Mn2Fe intermetallic (space group C2/c), (001) facet, 9.8 Å film by r2SCAN+rVV10 → DOS within ~0.2 eV of E_F 1.242 states/eV per atom
Ca3SnGe5P6 (space group Cm) by r2SCAN+rVV10 → DOS within ~0.4 eV of E_F 0.098 states/eV per atom, ΔH_mix relative to CaGe2P2 (R-3m) and CaSn2P2 (R-3m) 6.181 meV atom⁻¹
In2Ga2Al2P3Sb2As (space group P1) by PET-OMat-S (machine-learned potential) → cell volume per atom 26.0 Å^3/atom
SnAs (tin arsenide) (space group I4mm), (100) facet, 4.0 Å film by DFT (r2SCAN) → work function φ 4.80 eV
orthorhombic SrSnO3 (space group Pnma), Lu substituting for Sr, 1 in 8 by DFT (r2SCAN) → calculated largest energy gap near the Fermi level 2.525 eV, calculated HOMO-LUMO gap 0.000 eV; vs expt.: undoped SrSnO3 (perovskite, Pnma): optical gap 4.06 eV
Fe4Co4Pt intermetallic (space group Imm2) by DFT (PBEsol) → DOS within ~0.4 eV of E_F 1.165 states/eV per atom, spin polarization ratio near the Fermi energy -33.14 %, maximum local spin moment 2.671 μ_B
Ca4Zn2Cd2As3P (space group Pm) by DFT (PBEsol) → enthalpy of formation -0.72 eV/atom
NaMg2AlSe4 (sodium magnesium aluminum selenide) (space group I-42m) by DFT (PBEsol) → Voigt–Reuss–Hill shear modulus 11.37 GPa, VRH-averaged elastic modulus E 31.07 GPa, elastic constant C11 66.20 GPa, elastic constant C12 35.15 GPa, elastic constant C13 37.34 GPa
CaGe2As2 (space group R-3m) by rVV10 → bulk modulus K 44 GPa
Cd5ZnS2Se4 (space group P31m), (10-10) surface, 12.6 Å film by DFT (r2SCAN) → ionization energy 6.07 eV
Cs4AsI (space group C2/m) by DFT (PBEsol) → calculated band gap 0.00 eV
NbV5C4 (space group P4/m) by PET-MAD-S 1.6 (machine-learned potential) → Voigt–Reuss–Hill shear modulus 99.24 GPa, VRH-averaged elastic modulus E 264.4 GPa, highest phonon frequency at q = 0 for the cell used in the calculation 671.7 cm-1, ΔH_mix relative to Nb3C2 (P4/mbm) and V3C2 (P4/mbm) 70.12 meV atom⁻¹, VRH Poisson's ratio 0.332, speed of sound (longitudinal, polycrystalline) 7.650 km s⁻¹